Computed values

compound  symmetry  system  functional  work function [eV]
Zr₃Se(100) surface  P4₂/n  top layer Zr, then Se  DFT-r2SCAN  3.24